Task: estimate the DFT-r2SCAN result for ScZr2In3 (#65).
Answer: formation energy from the elements -0.47 eV/atom

Task: estimate the DFT-HSE06 result for a neutral Pt-on-Mg antisite (4-fold site) in Mg6RhPt (C2/m) (32-atom cell).
Answer: mean density of states in a window of roughly ±0.4 eV centred on EF 0.260 states/eV per atom

Task: estimate the vdW-DF-cx result for the (1 1 0) surface of Hf3Se (#63) (film thickness 10.1 Å) (remark: doubtful: it includes the strain energy of another functional's geometry).
Answer: E_surf 2.02 J/m^2

Q: What does DFT-r2SCAN give for Co6Mg3Al2Si (Immm)?
A: The average volume per atom is 11.8 Å3/atom.

Q: What does DFT (LDA) give for ScPd14Zn (#123) (remark: doubtful: it includes the strain energy of another functional's geometry)?
A: The formation energy from the elements is -0.29 eV/atom.

Task: estimate the DFT-r2SCAN result for the (010) surface of Sc2MnFeCGe2 (Cm) (3.7 Å film) (remark: doubtful: this method may have relaxed the cell to another structure than the given one).
Answer: E_vac − EF 4.48 eV

Q: What does optPBE-vdW give for the (001) surface of Pt2Pd2Ni5 (C2/m) (11.0 Å film) (remark: doubtful: it includes the strain energy of another functional's geometry)?
A: The E_surf is 1.76 J/m^2.

Q: What does DFT-HSE06 give for ZrAuZn2 (#225) (remark: doubtful: it includes the strain energy of another functional's geometry)?
A: The formation energy from the elements is -0.31 eV/atom.

Q: What does PET-OMat-S (machine-learned potential) give for Cl_Se (6-fold site) in SrCaMnSe3 (#63) (site fraction 1/18) (remark: not the ground state)?
A: The substitution energy is 0.01 eV.

Q: What does DFT-r2SCAN give for Fe substituting for Cu in Pt4Cu (C2/m) (1 in 6)?
A: The lattice constant a is 8.671 Å, the unit cell dimension b is 3.901 Å, the c lattice constant is 6.133 Å, the average nearest-neighbor distance at the 12-coordinate dopant site is 2.736 Å and the atomic volume change ΔΩ/Ω0 is 0.333 %.

Task: estimate the MACE-MPA-0 (machine-learned potential) result for neutral Ni_Co (next to 4 Co, 2 Ir and 6 Ni) in IrCo6Ni5 (#65) (supercell size: 36 atoms, reference: pure elements).
Answer: E_form -0.07 eV

Q: What does DFT (LDA) give for Zn_Cu in ZrCuGaGe (#129) (site fraction 1/8)?
A: The mean density of states in a window of roughly ±0.4 eV centred on EF is 0.493 states/eV per atom.

Task: estimate the HISS+SOC result for Au_Ag in AgCd2InSe4 (#121) (site fraction 1/4).
Answer: theoretical largest Eg near the Fermi energy 1.336 eV and theoretical E_gap (HOMO-LUMO) 1.336 eV

Task: estimate the DFT-HSE06 result for V5RhPt4 (#123).
Answer: mean density of states in a window of roughly ±0.2 eV centred on EF 0.540 states/eV per atom

Q: What does DFT-r2SCAN give for a 2D form of Re2SSeTe2?
A: The lattice constant a is 6.801 Å, the unit cell dimension b is 7.015 Å and the distance between the outermost atomic planes is 3.440 Å.

Q: What does DFT-PBEsol give for SmMnSi (P4/nmm)?
A: The total magnetic moment per atom is 2.62 Bohr magnetons per atom.